Within DFT-PBE, the Li₂F(112̄0) surface (P3̄m1) (slab thickness = 5.8 Å) is found to have a mean nearest-neighbour (NN) spacing of 1.864 angstrom, a z_max − z_min of the slab's atomic positions of 4.251 angstrom and a separation of the closest pair of atoms of 1.831 angstrom.
the ordered Hf₀.₅Ti₀.₅N(110) surface (P4/mmm) (slab thickness = 4.4 Å) was studied in DFT-PBEsol, where its surface energy σ equals 1.6 J/m2.
B1 CsH was studied in DFT-PBEsol, where its highest Γ-point phonon frequency of the simulation cell equals 488.8 cm-1.
The (10-10) surface of LuF3 (P-3m1) (16.5 Å film) was studied in PW91, where its electron affinity equals 2.0 eV.
the FeB-type TiSi(100) surface (slab thickness = 6.5 Å) was studied in DFT-PBEsol, where its surface energy σ equals 2.6 J/m2.
AlGaInP₃ (P3m1) was studied in DFT-PBE, where its conduction-band effective mass equals 0.12 mₑ.
The point defect V(Sn) (q = 0) in SnCu₄Mg (F4̄3m) (24-site supercell, all Δμ = 0 relative to the elemental phases) was studied in WC (remark: doubtful: it includes the strain energy of another functional's geometry), where its formation energy E_f equals 2.6 eV.
Ge substituting for Ga (site 1 of 2) in GaSe (P-6m2) (1 in 16) was studied in SevenNet-0 (machine-learned potential) (remark: doubtful: it includes the strain energy of another functional's geometry), where its energy of substitution equals 0.6 eV.
Within DFT-PBE, the (100) surface of Sc5AlN6 (C2/m) (9.4 Å film) is found to have a mean nearest-neighbour (NN) spacing of 2.075 angstrom, a z_max − z_min of the slab's atomic positions of 7.620 angstrom and a separation of the closest pair of atoms of 1.955 angstrom.
the rutile-type SiO₂(100) surface (slab thickness = 8.4 Å) was studied in SevenNet-l3i5 (machine-learned potential), where its surface energy σ equals 1.0 J/m2. Measurements on SiO2 (phase not stated) find a mean surface energy of 0.287 J/m².
ordered Mg₀.₅Zn₀.₅Br₁.₅Cl₀.₅ (P1̄) was studied in PBE+D3(BJ), where its calculated band gap equals 3.4 eV.
Within DFT-PBEsol, C substituting for N (next to 2 Al and 4 Sc) in Sc3AlN4 (Cmmm) (6.25% C) is found to have a calculated HOMO-LUMO gap of 0.000 eV.
Within DFT-PBEsol, the ordered Ge₀.₂₅Si₀.₇₅(112̄0) surface (P3m1) (hydrogen-terminated film, 11.7 Å thick) is found to have an electron affinity of 3.5 eV.
Within WC, the point defect Bi(Ti) in ordered Hf₀.₅Ti₀.₅O₂ (I4̄m2) (site fraction 1/5) is found to have a total spin moment ms of the cell of 1 μB and a maximum local spin moment of 0.156 μB.
Within DFT-PBEsol, the point defect Nb(Ta) (q = 0) (next to 4 Nb and 4 Ta) in ordered Ta₀.₇₅Nb₀.₂₅ (Fm3̄m) (cell size N_atoms = 32) is found to have a density of states within about 0.4 eV of the Fermi energy of 1.288 states/eV per atom.
A 2D form of ordered In₀.₅Ga₀.₅S₀.₅Se₀.₅ (P6₃mc) (1 ML) was studied in r2SCAN+D3(BJ), where its calculated band gap equals 2.3 eV.